crystal; case; method; remark; result
gaseous SnCl2(acac); name: (acetylacetonato)dichlorotin; ωB97M-V//ωB97X-D3(BJ); not checked against measurements; adiabatic ionization energy 6.61 eV
gaseous PF5; name: phosphorus pentafluoride; ωB97M-V//ωB97X-D3(BJ); not checked against measurements; "adiabatic ionization energy (cation is a weakly bound complex of fragments) 13.02 eV; adiabatic electron affinity 0.93 eV; vertical detachment energy (VDE) of the anion 3.07 eV"
gaseous SeH(CF3); name: hydrido(trifluoromethyl)selenium; r²SCAN-D4//ωB97X-D3(BJ); not checked against measurements; "adiabatic ionization energy 9.84 eV; adiabatic electron affinity 0.37 eV; vertical detachment energy (VDE) of the anion 2.04 eV"
gaseous TiF3(SMe2); name: (dimethyl sulfide)trifluorotitanium; ωB97M-V//ωB97X-D3(BJ); not checked against measurements; adiabatic ionization energy 7.12 eV